Computed values

rhombohedral NiPdF6 (nickel palladium fluoride) (R-3), evaluated at temperature T = 600 K; r2SCAN+U; lattice thermal conductivity (a) 5.2 W/(m K); lattice thermal conductivity (b) 5.2 W/(m K); lattice thermal conductivity (c) 7.3 W/(m K)